Calculated properties

| compound | system | method | remark | segregation energy from the 6th layer to the outermost layer, negative when segregation is favoured [eV] | ΔE_seg(L6→L2), negative for favourable segregation [eV] | energy change on moving the atom from the sixth layer to the third layer [eV] | ΔE(6→4), negative when favorable [eV] |
|---|---|---|---|---|---|---|---|
| clean AlN (10-10) | neutral Ga atom on Al's site, 1.23 nm² cell | r²SCAN+rVV10 | this method missed its lab check | -0.33 | 0.09 | -0.04 | -0.01 |
| clean AlN (10-10) | neutral In atom on Al's site, 1.23 nm² cell | r²SCAN+rVV10 | this method missed its lab check | -0.73 | 0.06 | -0.18 | -0.02 |